Simulation summary

Crystal	Symmetry	Case	Theory	Remark	Result
MnRh3Pt	P21/m	(010) surface, 3.8 Å film	PET-OMat-S (machine-learned potential)	not the ground state	surface energy 2.28 J/m²
CuIr	C2/m	-	PET-OMat-S (machine-learned potential)	-	atomic volume 13.4 A^3/atom
ordered Mg0.2Cd0.8S0.4Te0.6	R3m	-	HSE06	-	calculated widest band gap in the vicinity of the Fermi level 0.972 eV; calculated electronic gap between occupied and empty levels 0.972 eV
Ru2BaAs2	-	(101) film, ~8 Å thick, indexed on the ordered crystal's axes, outermost As replaced by P	LDA	-	vacuum work function 4.23 eV
NbAlC2	R-3m	(11-20) surface, d_slab = 9.3 Å	HSE06	doubtful: it includes the strain energy of another functional's geometry	surface energy 2.85 J/m²
SnHfGe2O8	Imm2	Hf_Ge⁰ (site 1 of 2), periodic cell with 36 atoms	PBEsol	-	calculated widest band gap in the vicinity of the Fermi level 2.038 eV; calculated electronic gap between occupied and empty levels 2.038 eV
SnZnMnSe4	Imma	Sn_Se⁰ (next to 2 Mn, 1 Sn and 1 Zn), periodic cell with 28 atoms	HSE06	-	DOS near EF (about ±0.4 eV) 0.118 states/eV per atom; spin polarisation near the Fermi level -0.09 %; net spin magnetisation per cell 18.14 Bohr magnetons; highest spin moment of any atom 4.532 Bohr magnetons
Ta3C2	R-3c	(10-11) surface, d_slab = 4.5 Å	PBEsol	-	surface energy 3.52 J/m²
GaCdAsS	R3m	-	GLLB-SC	-	electron effective mass 0.07 m_0
ScAlGe	Cmcm	-	sX-LDA	-	calculated VBM–CBM gap 0.00 eV
Co2NiCu3	P3m1	Fe substituting for Cu (site 1 of 6), 16.7% Fe	PBEsol	-	DOS near EF (about ±0.4 eV) 1.000 states/eV per atom; highest spin moment of any atom 1.940 Bohr magnetons
Ba2AgIn3Sn4	C222	Al substituting for Sn (site 1 of 3), 1 in 12	HSE06	-	DOS near EF (about ±0.4 eV) 0.281 states/eV per atom